compound  symmetry  case  method  remark  ²⁹Si a<sub>iso</sub> [MHz]  A<sub>dip</sub>(²⁹Si) (A∥ = A<sub>iso</sub> + 2A_dip) [MHz]
diamond cubic silicon  No. 227  substitutional Fe impurity, charge 0, spin 2, about Cs symmetry, nucleus: Si with 4 Si at 2.33 to 2.36 Å, 3.9 Å from the atom with the most spin, mean of 2 alike  DD-PBE0 on HSE06 geometries  the isotropic part lacks core polarization  -4.53  -1.05